Calculated properties

beta-Ga2O3 (C2/m), interstitial H next to interstitial O, net spin 0 μB at charge +1 and 1 μB at charge 0 by HISS (remark: a lower electronic state was found; one charge is never the lowest (negative U); one vibration describes it poorly; such values missed their lab check) => Huang–Rhys factor in charge state +1, starting from the geometry of charge state 0 78, 1D effective phonon energy ħΩ, charge +1, +1/0 CCD 47 meV, 1D effective phonon energy ħΩ, charge 0, +1/0 CCD 45 meV
a shorted capacitor of wurtzite Al0.67Sc0.33N (0001) between Pt(111) electrodes, 8 cation planes thick, ordered alloy with zigzag chains of the rarer cation, fcc Pt strained to fit the film, abrupt single-domain model, polarized from bottom to top, with one added N atom in the layer of cation plane 6 from the bottom, one per 55 Å², neutral cell by LDA on r2SCAN+rVV10 geometries (remark: not checked against measurements) => formation energy of the added N, relative to N2 at 0 K, uncorrected 2.35 eV
a 4-atom Fe cluster on Ag(111), lowest form found, unreacted with the surface by RPBE (remark: the same calculation in r2SCAN+rVV10 missed its lab check) => energy gain per atom on clustering of isolated adatoms (positive if clustering is favourable) 0.92 eV, reaction energy for cluster(N) → cluster(N−1) + isolated adatom, all adsorbed 1.35 eV, per-atom energy with the bulk metal as zero 1.55 eV, binding energy per atom relative to free atoms (positive = bound) 2.72 eV, ΔE of fission into supported clusters of size 2 and 2 1.99 eV
α-Al2O3 (R-3c), Ga on Al's site next to Zr on Al's site, charge 0, spin 1/2, about C1 symmetry, nucleus: O with 3 Al at 1.80 to 1.96 Å and 1 Zr at 2.07 Å, 2.07 Å from the atom with the most spin by HSE06 (remark: this charge is never the stable one) => isotropic hyperfine interaction with the oxygen-17 nucleus -0.53 MHz, anisotropic ¹⁷O hyperfine coupling constant b (A∥ = a + 2b) -6.20 MHz, e²qQ/h for ¹⁷O 2.31 MHz, EFG asymmetry parameter η 0.37, atomic spin population (Voronoi partitioning) 0.066 electrons, l = 1 component of the spin population in the atom's PAW sphere 0.016 electrons
the reaction Al(iPr-amd)Cl* → Al(iPr-amd)* + Cl* on Al-terminated NiAl(100), iPr-amd: N,N'-diisopropylacetamidinate by harmonic transition-state theory on r2SCAN+rVV10//rev-vdW-DF2 (remark: the same calculation in rev-vdW-DF2 missed its lab check on barriers) => log10(k_1/s⁻¹), forward step, T = 200 °C 3.9, log10(k_1/s⁻¹), forward step, T = 300 °C 5.4, log10(k_1/s⁻¹), forward step, T = 400 °C 6.5, log10 of the backward rate constant in site⁻¹ s⁻¹ at 300 °C and unit coverages 5.7
TaCl5/hydroxylated m-HfO2(001), bridging OH density 7.6 nm⁻², coverage 0.95 × 10¹⁴ cm⁻², molecular state by rev-vdW-DF2//r2SCAN+rVV10 (remark: not checked against measurements) => E_ads (negative for stable adsorption) -1.84 eV
the aqueous conversion of [WO(C4H4O6)(OH)(H2O)] (distorted square pyramidal, doublet, ligand bound by 1 alcohol O and 1 carboxyl O, protonated at alcohol O and carboxyl O) to [WO(C4H5O6)(OH)2(H2O)2] (octahedral, doublet, ligand bound by 1 carboxyl O, protonated at alcohol O ×2 and carboxyl O), balanced by liquid water; ligand, in any protonation state: L-tartrate by PBE0-D3(BJ)/SMD//B3LYP-D4 with no outer waters (remark: not checked against measurements) => Gibbs energy change under standard-state conditions at 25 °C 11.8 kJ/mol
interstitial Cl near the interface of amorphous Al2O3 on amorphous InGa3Zn2O8, 1.3 Å into the amorphous InGa3Zn2O8 from interface 2, bonded to 1 Ga + 1 In + 1 Zn at charge +1, bonded to 1 Ga + 1 Zn at charge -1 by HSE06 (remark: one site in one model; the defect moves or rebonds away from this site) => net spin magnetic moment in charge state 0 1 μB, distance from the Cl atom to its nearest bonded neighbor, In, in the 0 charge state 2.553 Å, IAO partial charge on Cl (charge state 0) -0.31 e, max. Hirshfeld spin per atom (O, q = 0) 0.63 μB
gas-phase dissociation AlCl2(iPr-amd) → AlCl2 + iPr-amd, iPr-amd: N,N'-diisopropylacetamidinato by B2GP-PLYP-D3(BJ)//ωB97X-D3(BJ) (remark: not checked against measurements) => bond dissociation energy at 0 K 5.58 eV
In_Ni in a-Ni50Ta50, site average by RPBE on r2SCAN geometries (remark: not checked against measurements; a learned potential made the glass; some hops end in hardly any well; only 1 site gave a value; sites were chosen for an easy hop of the host's atom) => ΔE‡ for the hop into a neighboring Ni vacancy 2.66 eV
gaseous Hf(NMe2)3(OSiH3), name: tris(dimethylamido)(siloxo)hafnium by G0W0@ωB97X-D3(BJ)//ωB97X-D3(BJ) (remark: not checked against measurements) => ionization energy of occupied level 1, counted from the highest, degenerate levels grouped 8.3 eV, ionization energy of occupied level 2, counted from the highest, degenerate levels grouped 10.8 eV, ionization energy of occupied level 3, counted from the highest, degenerate levels grouped 11.3 eV, ionization energy of occupied level 4, counted from the highest, degenerate levels grouped 13.0 eV, ionization energy of occupied level 5, counted from the highest, degenerate levels grouped 13.2 eV, ionization energy of occupied level 6, counted from the highest, degenerate levels grouped 13.8 eV
germanium-I, substitutional platinum atom (Pt_Ge), at the measured lattice, charge +1, spin 1/2, about C3v symmetry, nucleus: Ge with 1 Pt at 2.41 Å and 3 Ge at 2.46 Å, 2.41 Å from the atom with the most spin by HSE06 (remark: sensitive to the k-mesh; rough, as it's sensitive to the k-mesh; the isotropic part lacks core polarization) => germanium-73 hyperfine tensor eigenvalue closest to zero -56.6 MHz, germanium-73 hyperfine tensor eigenvalue with the middle absolute value -56.6 MHz, germanium-73 hyperfine interaction along the principal axis of strongest coupling -87.0 MHz
clean AlAs (110) facet, neutral Se atom on As's site, 1.36 nm² surface cell by RPBE//r2SCAN+rVV10 (remark: r2SCAN+rVV10 missed its lab check; may include the trapping of the dopant's carrier) => surface segregation energy from the 6th atomic layer, negative if favorable -0.69 eV, segregation energy from the sixth atomic layer to the second atomic layer, negative if favourable -0.03 eV, subsurface segregation energy from layer 6 to layer 3, negative if favored -0.33 eV, ΔE(6→4), negative when favorable -0.25 eV
rhombohedral BaTiO3 (R3m), Rh on Ba's site by DD-RSH-CAM (remark: less sure for a partly filled d or f shell) => trap level E_t − E_v (2+/3+) 0.93 eV, trap depth E_c − E_t (2+/3+) 4.26 eV, trap level E_t − E_v (+/2+) 1.29 eV, trap depth E_c − E_t (+/2+) 3.90 eV, trap level E_t − E_v (0/+) 2.77 eV, trap depth E_c − E_t (0/+) 2.42 eV
amorphous indium gallium zinc oxide with an atomic ratio of In:Ga:Zn = 1:4:1, O atom (bonded to 2 Ga and 1 Zn; 2.52 Å from the defect) at an O vacancy holding two H (charge +2; as one H on metal and a hydroxyl; the missing O was bonded to 3 Ga and 1 Zn; nearest metals Ga at 1.8 Å, Ga at 2.0 Å, Ga at 2.4 Å, Zn at 2.7 Å and Ga at 3.5 Å) by HSE06 on r2SCAN geometries (remark: such values missed their lab check; a learned potential made the glass) => ¹⁷O quadrupole coupling constant (C_Q) 6.33 MHz
FeF3(01-12) at its fivefold site, reaction Fe* + F* + HCl(g) → FeCl* + HF(g) at a top Fe atom (originally bonded to 5 F), 1.33 nm² surface cell by r2SCAN+rVV10 (remark: not checked against measurements; a state may be metastable) => reaction energy ΔE for taking up the ligand -0.09 eV
gaseous SiHFClI, name: chlorofluoroiodosilane by G0W0@ωB97X-D3(BJ)//ωB97X-D3(BJ) => ionization energy of occupied level 7, counted from the highest, degenerate levels grouped 16.7 eV, ionization energy of occupied level 8, counted from the highest, degenerate levels grouped 16.8 eV, ionization energy of occupied level 9, counted from the highest, degenerate levels grouped 19.2 eV
ZnO (P63mc), wurtzite structure, under a constant hydrostatic tension of 2 GPa, in tension along [2-1-10], other stresses relaxed, stress and strain counted from the hydrostatic state by r2SCAN => d(Zn–O) of the most stretched bond at tensile strain ε = 0% 1.982 Å, d(Zn–O) of the most stretched bond at tensile strain ε = 1% 1.984 Å, d(Zn–O) of the most stretched bond at tensile strain ε = 2.5% 1.988 Å, d(Zn–O) of the most stretched bond at tensile strain ε = 5% 1.996 Å, d(Zn–O) of the most stretched bond at tensile strain ε = 7.5% 2.005 Å, d(Zn–O) of the most stretched bond at tensile strain ε = 10% 2.016 Å
the gas-phase reaction TiI(OMe)3 → Ti(OMe)3 + I by a collision-limit estimate on PBE0-D3(BJ) (remark: not checked against measurements) => maximum possible log10 k∞ at 200 °C, k∞ in s⁻¹ -12.7, maximum possible log10 k∞ at 300 °C, k∞ in s⁻¹ -7.4, maximum possible log10 k∞ at 400 °C, k∞ in s⁻¹ -3.7
non-crystalline In-Zn oxide of metal composition In:Zn = 1:2, Zn atom (neighbours O at 1.92, 1.97, 2.20 and 2.48 Å; H at 1.66 Å; nearest metal Zn at 2.75 Å; 1.66 Å from the defect) at an O vacancy holding one H (charge +1; as H on metal; the missing O was bonded to 5 Zn; nearest metals Zn at 1.9 Å, Zn at 2.0 Å, Zn at 2.1 Å, Zn at 2.4 Å and Zn at 2.5 Å) by HSE06 ΔSCF on r2SCAN geometries (remark: not checked against measurements; a learned potential made the glass; without the cell's charged background, about 0.2 eV higher per unit of positive charge) => Zn 2p binding energy relative to the average for zinc in the defect-free film 0.25 eV
4H-carborundum, complex of a silicon-on-carbon antisite and titanium at the silicon position (Si_C–Ti_Si), 4H polytype, charge -1, spin 1/2, on the quasi-cubic site of C and the quasi-cubic site of Si, about Cs symmetry, nucleus: Si with 3 Si at 2.17 Å and 1 Ti at 2.35 Å, part of the defect, 2.35 Å from the atom with the most spin by HSE06 (remark: the isotropic part lacks core polarization) => smallest-magnitude principal value of the ²⁹Si hyperfine tensor 27.2 MHz, ²⁹Si principal hyperfine coupling constant (intermediate in magnitude) 28.0 MHz, largest-magnitude principal value of the ²⁹Si hyperfine tensor 28.9 MHz
wurtzite gallium mononitride (P63mc), complex of calcium at the gallium position and interstitial fluorine (Ca_Ga–F_i), ground-state configuration in each charge state by HSE06 (remark: not checked against measurements) => hydrostatic strain-induced shift in formation energy for charge state q = -2 at ΔV/V = -1.5%, with E_F at the valence band maximum 363 meV, hydrostatic strain-induced shift in formation energy for charge state q = -2 at ΔV/V = +1.5%, with E_F at the valence band maximum -357 meV, formation enthalpy change of the defect in charge state -2 with -2% equibiaxial strain in the (001) plane, Fermi energy at the valence-band edge 673 meV, formation enthalpy change of the defect in charge state -2 with +2% equibiaxial strain in the (001) plane, Fermi energy at the valence-band edge -982 meV, ΔE_form (-1% strain, uniaxial stress ∥ [100], q = -2, E_F at VBM, most stable orientation) 24 meV, ΔE_form (+1% strain, uniaxial stress ∥ [100], q = -2, E_F at VBM, most stable orientation) -202 meV
near-interfacial O_i defect in the a-Al2O3/single-layer MoS2 heterostructure, 0.2 Å into the monolayer MoS2 from interface 1, bonded to 1 S at charge 0, bonded to 1 Al + 1 S at charge -2 by HSE06+D3(BJ) (remark: one site in one model; one charge is only metastable; includes a wider rearrangement of the stack; not converged with the cell's size; this method missed its lab check) => (-1/-2) charge transition level above the VBM of amorphous Al2O3 2.77 eV, thermodynamic transition level (-1/-2), energy below the conduction band minimum of amorphous Al2O3 2.67 eV
amorphous In-Ga-Zn oxide (In:Ga:Zn = 4:1:1), Ga atom (bonded to 4 O; to 5 O without the defect; 2.49 Å from the defect) at interstitial H (charge -1; as a hydroxyl; nearest metals Ga at 2.5 Å, Ga at 2.5 Å, In at 2.6 Å, In at 2.7 Å and In at 2.8 Å) by r2SCAN (remark: such values missed their lab check; a learned potential made the glass; the structure isn't a minimum in HSE06; metals trap two of the electrons, and in HSE06 such forms are almost never as stable as charge +1) => C_Q(⁷¹Ga) -23.9 MHz, EFG asymmetry parameter η 0.71